DFT results

Formula, Symmetry, Functional, Remark, Result
La2ScCrS6, P21/c, r2SCAN, -, max. atomic-sphere spin moment ms 2.70 Bohr magnetons; average spin splitting in the highest 1 eV of occupied states 0.030 eV; average spin splitting in the lowest 1 eV of unoccupied states 0.063 eV; ΔE (lowest non-altermagnetic order minus lowest altermagnetic order) 0.2 meV per magnetic atom
Sc4C2SbS, P-6m2, r2SCAN, -, "real relative permittivity (n² − k²) at 633 nm 6.6; optical dielectric constant (imaginary part, 633 nm) 9.9"
Cu(AsF6)F, Imma, r2SCAN, -, number of 3d electrons per copper atom in filled states 9.1; band center ε_3d − E_VBM of occupied Cu states -1.70 eV; number of 4s electrons per arsenic atom in filled states 0.6; band center ε_4s − E_VBM of occupied As states -10.63 eV; number of 4p electrons per arsenic atom in filled states 0.9; band center ε_4p − E_VBM of occupied As states -6.86 eV
La2YPd4Sn3, P-4m2, r2SCAN, -, spectral width of the indefinite-permittivity range 0.00 eV; average interband ε₂ between 800 and 2500 nm 33
Ba4Sc3O10, I4/mmm, r2SCAN, -, magnetisation μ0M 0.13 T; spin polarisation P(EF) -100 %
Ba2MgIn4Al3, P-4m2, r2SCAN, -, electric field gradient Vzz at Ba 3.83 ×10²¹ V/m²; asymmetry parameter of the electric field gradient at Ba 0.73; magnitude of the Ba quadrupole coupling constant 21.9 MHz; highest pure quadrupole resonance frequency of barium 11.9 MHz; electric field gradient Vzz at Mg -1.19 ×10²¹ V/m²; asymmetry parameter of the electric field gradient at Mg 0.00
Mg4RhPtGe2, P-6m2, r2SCAN, -, Rh 4d projected DOS at the Fermi level (states/eV per Rh atom) 0.25; Pt 5d projected DOS at the Fermi level (states/eV per Pt atom) 0.12; Ge 4s projected DOS at the Fermi level (states/eV per Ge atom) 0.038; Ge 4p projected DOS at the Fermi level (states/eV per Ge atom) 0.27
Li3SrNbN3, R-3, r2SCAN, -, volume 13.4 Å³ per atom
Sr3La2Ge4, P21/c, r2SCAN, -, ΔEf -0.86 eV/atom
Cs3Sb2(NO3)3F6, C2/c, r2SCAN, -, average electron effective mass 4.60 mₑ
CsNpGeI6, C2, r²SCAN+rVV10, -, electron effective mass along [100] 32 mₑ
BiSb2Te3, P-3m1, r²SCAN+rVV10, -, L* (CIELAB colour) 88; color coordinate a* 0.00; b* -3; chroma C* 3
C3H9N9O, P21, r²SCAN+rVV10, -, "m*h,b 3.6 mₑ"
Ba4GeSeBr2, P2/m, HSE06, -, calculated bandgap 0.22 eV
Ba2Ca(HPO4)2(H2PO4)2, P21/c, r2SCAN, -, number of 2p electrons per oxygen atom in filled states 5.1; band center ε_2p − E_VBM of occupied O states -2.59 eV
Mg8IrBi2, C2/m, r2SCAN, -, Drude plasma energy ħΩ_p 4.09 eV; root mean square (RMS) electron velocity on the Fermi surface 7.26 ×10⁵ m/s; ρ·λ 22.7 ×10⁻¹⁶ Ω m²; lowest Drude plasma frequency 3.15 eV; maximum plasma frequency 4.54 eV; ρλ along the most favorable axis 19.2 ×10⁻¹⁶ Ω m²
RhBi3Te, P21/m, HSE06, -, calculated bandgap 0.00 eV
CrAsSe, P213, r2SCAN, -, ⟨μ_spin(Cr)⟩ including induced moments 3 Bohr magnetons
Cu2AsSe2S, Cmc21, r2SCAN, -, number of 3d electrons per copper atom in filled states 9.7; DOS-weighted average of E − EF over occupied Cu 3d states -2.31 eV; number of 4s electrons per arsenic atom in filled states 1.8; DOS-weighted average of E − EF over occupied As 4s states -10.82 eV; number of 4p electrons per arsenic atom in filled states 2.8; number of 4p electrons per selenium atom in filled states 4.6
TiTaMnCo, P4mm, r2SCAN, -, magnetisation μ0M 0.21 T; spin polarisation P(EF) 63 %
YRu2IrB, P4/mmm, r2SCAN, -, average atomic basin volume of yttrium from Bader analysis 12.9 Å^3; average atomic basin volume of ruthenium from Bader analysis 17.0 Å^3; average atomic basin volume of iridium from Bader analysis 19.6 Å^3; average atomic basin volume of boron from Bader analysis 6.5 Å^3
CoSc6Se5, C2/m, r2SCAN, -, Co 3d projected DOS at the Fermi level (states/eV per Co atom) 0.098; Sc 3d projected DOS at the Fermi level (states/eV per Sc atom) 0.31; Se 4p projected DOS at the Fermi level (states/eV per Se atom) 0.025
Ti4PdZn3, Pmma, r2SCAN, -, max. atomic-sphere spin moment ms 0.82 Bohr magnetons; ΔE (lowest non-altermagnetic order minus lowest altermagnetic order) -37 meV per magnetic atom
Sr3Mg2Ag7, R-3m, r2SCAN, -, L* (CIELAB colour) 91; color coordinate a* 0.00; b* 3; chroma C* 3
SrZnCo2F8, P2/m, r²SCAN+U, -, 44 component of the elastic stiffness tensor in Voigt notation 23.7 GPa; 55 component of the elastic stiffness tensor in Voigt notation 71.4 GPa; 66 component of the elastic stiffness tensor in Voigt notation 28.6 GPa; 15 component of the elastic stiffness tensor in Voigt notation 4.2 GPa; 25 component of the elastic stiffness tensor in Voigt notation 22.5 GPa; 35 component of the elastic stiffness tensor in Voigt notation 10.7 GPa
HfRhPtAu, I-4m2, r2SCAN, -, Drude plasma energy ħΩ_p 4.78 eV; root mean square (RMS) electron velocity on the Fermi surface 6.20 ×10⁵ m/s; ρ·λ 14.2 ×10⁻¹⁶ Ω m²; lowest Drude plasma frequency 4.33 eV; maximum plasma frequency 5.58 eV; ρλ along the most favorable axis 10.9 ×10⁻¹⁶ Ω m²
MgGaSn4, P21/c, r2SCAN, -, L* (CIELAB colour) 93; color coordinate a* 0.00; b* 0.00; chroma C* 0.00
KLaCdO3, P21/m, r2SCAN, -, number of 4d electrons per cadmium atom in filled states 10; band center ε_4d − E_VBM of occupied Cd states -6.49 eV; number of 2p electrons per oxygen atom in filled states 5.0; band center ε_2p − E_VBM of occupied O states -1.19 eV
K3Ce2HfS6, C2/m, r²SCAN+rVV10, -, DOS at EF with SOC 0.49 per eV per atom
ScCuSi2, Cmcm, r2SCAN, -, L* (CIELAB colour) 79; color coordinate a* -1; b* 1; chroma C* 1
diniobium nitride (Nb2N), Pnnm, r2SCAN, "metallic, and in good metals electrons carry most of the heat", κel at 300 K from the Wiedemann–Franz relation 34 W m⁻¹ K⁻¹; bulk modulus divided by modulus of rigidity 2.01; longitudinal sound velocity vL 7.31 km s⁻¹; transverse sound velocity 4.00 km s⁻¹; average sound speed v_avg 4.46 km s⁻¹; Debye characteristic temperature 558 K; lower limit of lattice thermal conductivity 1.5 W m⁻¹ K⁻¹
Pb3IrO7, Cmcm, r2SCAN, -, Ir–O nearest-neighbor distance 1.96 Å; Pb–O nearest-neighbor distance 2.15 Å